Simulation summary

At the r²SCAN molecular dynamics level, one impact of a neutral 5 eV F atom on silicon (100) (clean p(2×2) buckled-dimer starting surface, added fluorine coverage 13.5 nm⁻²) (incident along the surface normal, aim point 0.1 Å from the topmost Si, trajectory 1.30 Å from one F (0.8 Å above the top) and 1.50 Å from another F (0.6 Å above the top), T = 0 K) (remark: not checked against measurements; one trajectory, not a mean) shows a relaxed depth of the F that stays below the host's highest atom, negative above it of -1.0 Å and a number of the slab's bonds left broken between the atoms that remain, after relaxing of 0.00.